Computed values

formula  space group  functional  remark  energy of mixing from AgCl and AgBr in the P42/mnm structure [meV/atom]
orthorhombic ordered AgBr0.5Cl0.5  Cmmm, no. 65  HSEsol  doubtful: it includes the strain energy of another functional's geometry  0.346